Calculated properties

* interstitially incorporated Li in amorphous Ti37Al27C36, atom relaxed after insertion at the largest voids, unweighted mean over sites: DFT-r2SCAN (remark: this method missed its lab check; a learned potential made the glass; an estimate, as the glass settled further at some sites; single hops understate the barrier to diffusion) dissolution energy at the saddle point of the lowest-barrier hop, relative to bulk Li 1.19 eV
* interstitially incorporated Ta in amorphous Ru70Ta30, atom relaxed after insertion at the largest voids, unweighted mean over sites: PBEsol on r²SCAN geometries (remark: not checked against measurements; a learned potential made the glass; other atoms move most in some hops) dissolution energy at the saddle point of the lowest-barrier hop, relative to bulk Ta 1.62 eV
* interstitially incorporated Y in amorphous W39Si23N38, atom relaxed after insertion at the largest voids, unweighted mean over sites: DFT-r2SCAN (remark: this method missed its lab check; a learned potential made the glass; an estimate, as the glass settled further at some sites; a lower path may be missing; the glass settled further at some sites; single hops understate the barrier to diffusion) dissolution energy at the saddle point of the lowest-barrier hop, relative to bulk Y 0.29 eV
* interstitially incorporated P in amorphous Ru72B28, atom relaxed after insertion at the largest voids, unweighted mean over sites: DFT-r2SCAN (remark: not checked against measurements; a learned potential made the glass; some hops end in hardly any well) dissolution energy at the saddle point of the lowest-barrier hop, relative to bulk P 0.59 eV